DFT results

When InS3Sb in R-3 is calculated with r2SCAN+rVV10, the atomic volume is 24.4 Å³/atom. When NiGe64 in R-3m is calculated with r2SCAN meta-GGA, the atomic volume is 22.6 Å³/atom. We ran r2SCAN meta-GGA on CsN2V in Fd-3m and found that its atomic volume is 18.0 Å³/atom. When Au13Ga2 in P31m is calculated with r2SCAN meta-GGA, the atomic volume is 17.3 Å³/atom.